DFT results

Calculations on Mg$_{6}$SeS$_{5}$ (space group Pm, monoclinic) with r2SCAN+rVV10 yield a harmonic mean of the directional hole effective masses of 0.864 mₑ.

With TM, we obtain for Ir$_{2}$AlGaO$_{8}$ (space group Imm2, orthorhombic) (remark: doubtful: it includes the strain energy of another functional's geometry) a formation energy of -1.50 eV per atom.

Calculations on a neutral oxygen vacancy (Vac$_\text{O}$) (site 5 of 5) in NiSe$_{2}$V$_{2}$O$_{10}$ (space group P$\bar{1}$, triclinic) (30-site supercell, all Δμ = 0 relative to the elemental phases) with PBEsol (remark: doubtful) yield a ΔE$_{f}$ of 3.45 eV.

With r2SCAN+rVV10, we obtain for Pb$_{2}$Sn$_{2}$SeTe$_{3}$(010) (space group C2/m, monoclinic) (film 11.1 angstroms in thickness) an IP of 4.45 eV.

Calculations on a phosphorus atom occupying a tellurium lattice site (P$_\text{Te}$) (next to 2 V and 1 Zr) in a sheet of Zr$_{2}$VS$_{4}$Te$_{2}$ (1-in-6 replacement) with r²SCAN yield a near-Fermi-level density of states (DOS, window half-width ≈ 0.4 eV) of 0.271 states/eV per atom, a spin polarisation of the electronic states near the Fermi level of 65.62 %, a total spin magnetic moment of the cell of 2.68 μ_B and a highest spin magnetic moment among all atomic sites of 1.131 μ_B.

With PBEsol, we obtain for a neutral cadmium vacancy (V$_\text{Cd}$) (site 2 of 3) in MgCd$_{5}$Te$_{6}$ (space group P$\bar{4}$m2, tetragonal) (calculated in a cell of 24 atoms) (remark: doubtful) a total spin magnetic moment of the cell of 0.296 μ_B and a highest spin magnetic moment among all atomic sites of 0.046 μ_B.

With r2SCAN+D3(BJ), we obtain for Mo2VReS8 (space group Imm2) an electron band mass of 0.72 mₑ.

Calculations on the (100) surface of Ga2Al3P5 (space group C2) (12.9 Å film) with HSE06 yield a calculated minimum direct energy gap of 1.630 eV.

Calculations on Sc$_{3}$Ga$_{4}$Ge$_{2}$(10$\bar{1}$0) (space group P$\bar{6}$2m, hexagonal) (film 5.9 angstroms in thickness) with HSE12 yield a calculated VBM–CBM gap of 0.00 eV.

With PBEsol, we obtain for Au$_{8}$Ag$_{3}$Ga$_{2}$ (space group Cmmm, orthorhombic) a formation energy of -0.04 eV per atom.

Calculations on CdSnZn$_{2}$Te$_{4}$(100) (space group I$\bar{4}$, tetragonal) (film 13.0 angstroms in thickness) with HSE06 (remark: doubtful: the cells may differ in a second way, such as a distortion that only some of them made, so their differences needn't come from the stated change) yield an IP of 5.33 eV.

With rev-vdW-DF2, we obtain for a neutral tellurium vacancy (V$_\text{Te}$) (site 3 of 5) in W$_{3}$MoS$_{3}$Te$_{5}$ (space group P1, triclinic) (24-site supercell, all Δμ = 0 relative to the elemental phases) (remark: doubtful: it includes the strain energy of another functional's geometry) a ΔE$_{f}$ of 2.10 eV.

Calculations on NiAu$_{2}$CuSn$_{2}$(100) (space group Immm, orthorhombic) (film 7.9 angstroms in thickness) with r2SCAN+rVV10 (remark: doubtful: it includes the strain energy of another functional's geometry) yield a surface energy of 1.15 J/m2.

Calculations on a neutral titanium vacancy (V$_\text{Ti}$) (site 1 of 2) in Ti$_{2}$AlN (space group R3m, rhombohedral) (28-site supercell, all Δμ = 0 relative to the elemental phases) with PBEsol yield a ΔE$_{f}$ of 3.89 eV.

With TM, we obtain for La substituting for Ca in BaCaMg (space group C2/m) (1 in 12) (remark: doubtful: it includes the strain energy of another functional's geometry) a substitution energy of 0.46 eV.

With PET-OMat-S (machine-learned potential), we obtain for BaCu$_{3}$In (space group I4mm, tetragonal) a maximum phonon frequency at Γ (simulation cell) of 161.4 1/cm.

With LDA, we obtain for BaAuGe(11$\bar{2}$0) (space group P$\bar{6}$m2, hexagonal) (film 4.4 angstroms in thickness) a calculated VBM–CBM gap of 0.00 eV.

Calculations on a neutral zirconium-on-platinum antisite defect (Zr$_\text{Pt}$) in Zr$_{2}$PtGa$_{3}$ (space group P6$_{3}$/mmc, hexagonal) (36-site supercell, all Δμ = 0 relative to the elemental phases) with r²SCAN yield a ΔE$_{f}$ of 2.30 eV.

Calculations on a neutral interstitial boron atom (B$_\text{i}$) in Zr$_{2}$InC (space group R$\bar{3}$m, rhombohedral) (52-site supercell, all Δμ = 0 relative to the elemental phases) with PET-OMat-S (machine-learned potential) yield a ΔE$_{f}$ of 1.21 eV.

Calculations on TiCo$_{5}$ (space group Cmmm, orthorhombic) with MACE-MPA-0 (machine-learned potential) yield a lowest optical phonon frequency at Γ (imaginary shown as negative) of 133.9 1/cm.

Calculations on Y$_{3}$Ru$_{2}$Zn(110) (space group P4/mmm, tetragonal) (film 4.8 angstroms in thickness) with r2SCAN+SOC yield a workfunction of 3.20 eV.

With PBEsol, we obtain for the (100) surface of RbCuO2 (space group C2/c) (9.6 Å film) an EA of 4.70 eV.

Calculations on the (001) Br$_{4}$Cl$_{2}$IrK$_{2}$ surface (space group C2/m) (5.8 Å film) with TASK yield a net spin moment of 0.11 μ_B/atom.

Calculations on a neutral scandium vacancy (V$_\text{Sc}$) (site 4 of 5) in Sc$_{12}$GaAl$_{3}$ (space group P4/mmm, tetragonal) (32-site supercell, all Δμ = 0 relative to the elemental phases) with r²SCAN yield a ΔE$_{f}$ of 1.32 eV.